Simulation summary

We ran DFT (r2SCAN) on ordered Ge₆.₅Si₀.₅C (space group #8) and found that its calculated band-gap energy is 0.00 eV.

We ran hybrid DFT (HSE06) on magnesium nickel germanide (MgNiGe₂) (space group #63) and found that its calculated band-gap energy is 0.00 eV.

When cesium sodium phosphide (Cs₂NaP) (space group #194) (cell parameters taken from Rb₂NaP) is calculated with DFT-PBEsol, the average nearest-neighbor distance is 3.287 Å and the ⟨d⟩ from the Cs site to its 11 NNs is 3.570 Å.

We ran DFT-PBEsol on lead aluminum tantalum oxide (Pb₂AlTaO₆) (space group #225) and found that its k at 193 nm is 2.193, its isotropically averaged refractive index n(λ → ∞) is 2.566 and its Δn (n_e − n_o) is 0.000.

When rubidium lithium hafnium fluoride (RbLiHfF₆) (space group #149) is calculated with DFT (r2SCAN), the electron band mass is 0.63 m_0.

We ran DFT (r2SCAN) on the Ti-Mn-Ag compound Ti₄MnAg₃ (space group #123) and found that its near-Fermi-level density of states (DOS, window half-width ≈ 0.2 eV) is 0.726 states/eV per atom, its spin polarisation in the vicinity of the Fermi level is 5.24 % and its largest single-site spin moment (m_max) is 1.005 μB.

We ran hybrid DFT (HSE06) on the Ta-Co-Cu compound TaCo₂Cu (space group #225) and found that its calculated band-gap energy is 0.00 eV.

We ran SevenNet-0+D3(BJ) (machine-learned potential) on C₄H₁₂F₄O₂Te₂Sn₂ (space group #2) and found that its lowest zone-center optical phonon frequency (negative if imaginary) is 39.87 cm^-1.